Calculated properties

- tetradymite-type Bi2Se2Te, Ru on the Bi site, 1 in 14: DFT-r2SCAN net spin moment of the cell 1 μB
- Mg2LaNbN4 (Pmn21), Se substituting for N (site 3 of 3), 1 in 16: optB88-vdW net spin moment of the cell 0.999 μB, largest spin moment on one atom 0.389 μB
- hafnon (HfSiO4), Fe on the Si site, 1 in 8: DD-RSH-CAM net spin moment of the cell 4 μB, largest spin moment on one atom 3.881 μB
- Al6BP7 (R3m), neutral P-site vacancy (site 4 of 7), 56-atom cell: SCAN+rVV10 (remark: doubtful) net spin moment of the cell 1 μB